Computed values

r2SCAN predicts that Ru-doped Σ9 (114)[11̄0] symmetric tilt grain boundary in bcc W (substituting on the most compressed W site, one solute atom per 0.85 nm²) (remark: this method missed its lab check) has a segregation energy from a substitutional site in bulk W (negative if bound) of -1.51 eV.